1. Au18Cu17Ag (#160): r²SCAN electronic density of states near the Fermi level (within about 0.4 eV) 0.300 states/eV per atom
2. half-Heusler ErPtSb: HSE06 electronic density of states near the Fermi level (within about 0.4 eV) 0.013 states/eV per atom, largest on-site spin moment 3.018 Bohr magnetons
3. TaWS3Te (P1), neutral W-on-S antisite (site 5 of 6), 24-atom cell: HISS electronic density of states near the Fermi level (within about 0.4 eV) 0.228 states/eV per atom
4. TiTaNb2Co8 (P-4m2): PBEsol electronic density of states near the Fermi level (within about 0.4 eV) 1.451 states/eV per atom, spin polarization around the Fermi energy -7.18 %
5. CaMgLa2 (#123), Zr-on-Ca substitution (ZrCa), 1/8 substitution: r²SCAN+SOC electronic density of states near the Fermi level (within about 0.4 eV) 1.185 states/eV per atom
6. ZrMo2VS8 (#25): LDA electronic density of states near the Fermi level (within about 0.4 eV) 0.560 states/eV per atom
7. Zr3NiIrPdAl3 (#174): WC electronic density of states near the Fermi level (within about 0.4 eV) 0.485 states/eV per atom
8. Ag2Cu (#123): HSE06 electronic density of states near the Fermi level (within about 0.4 eV) 0.221 states/eV per atom
9. Hf2GaN (P63/mmc): HSE06 electronic density of states near the Fermi level (within about 0.4 eV) 0.253 states/eV per atom
10. Rh2CuAgAl8 (P-1), neutral Cu-on-Al antisite (site 2 of 4), 24-atom cell: N12 electronic density of states near the Fermi level (within about 0.4 eV) 0.255 states/eV per atom
11. SrLaAuGe (#216), Sb-on-Ge substitution (SbGe), 1/8 substitution: r²SCAN electronic density of states near the Fermi level (within about 0.4 eV) 0.452 states/eV per atom
12. Y2PdAg (#225), Pb-on-Ag substitution (PbAg), 12.5% Pb substitution: r²SCAN electronic density of states near the Fermi level (within about 0.4 eV) 0.617 states/eV per atom